Calculated properties

RPBE run on S at the Σ13 (510)[001] symmetric tilt grain boundary in fcc Cu, one solute atom per 0.98 nm² (remark: the same calculation in r2SCAN missed its lab check) finished: segregation energy at the preferred site with respect to the substitutional position in bulk Cu (negative = exothermic) = -0.90 eV
r2SCAN run on Mg at the coincidence interface of Cu(111) with Ru(0001), substituting for Cu 3.2 Å from the interface plane, one solute atom per 0.72 nm², matched at 13:12 surface cells, rotated by 16.1°, Ru strained by -2.7% and -2.7% (remark: not checked against measurements; an idealized interface, with no sites tried inside the Ru) finished: ΔE_seg (bulk Cu substitutional reference, negative = exothermic segregation) = -0.06 eV
r2SCAN run on Ta at the coincidence interface of Cu(111) with β-Si3N4(0001), substituting on the most open Cu site, one solute atom per 0.50 nm², matched at 9:1 surface cells, rotated by 0°, Si3N4 strained by -0.3% and -0.3% (remark: not checked against measurements; an idealized interface, with no sites tried inside the Si3N4; the solute relaxes over 1 Å off that site) finished: ΔE_seg (bulk Cu substitutional reference, negative = exothermic segregation) = 0.02 eV
r2SCAN run on Ag segregant at the O-terminated Cu(111)/SiO2(0001) coincidence interface (SiO2 as α-quartz), substituting on the most compressed Cu site, one solute atom per 0.66 nm², matched at 4:1 surface cells, rotated by 0°, SiO2 strained by 2.8% and 2.8% (remark: not checked against measurements; an idealized interface, with no sites tried inside the SiO2) finished: ΔE_seg (bulk Cu substitutional reference, negative = exothermic segregation) = 0.10 eV